Calculated properties

| Compound | System | Method | Remark | Gibbs energy barrier at 25 °C (largest rise from the reactants or any minimum reached first) [kJ/mol] |
|---|---|---|---|---|
| the aqueous cleavage of the Si-Si bond of Si(SiH3)F2-SiH3 (a cluster model of silicon) by HF with H3O⁺ | 3 further explicit waters, etchant at 1 mol/L, its parts already together, an alternative to the lowest path found, direct path with no adduct | PBE0-D3(BJ)/SMD//B3LYP-D4 | this method missed its lab check | 122.0 |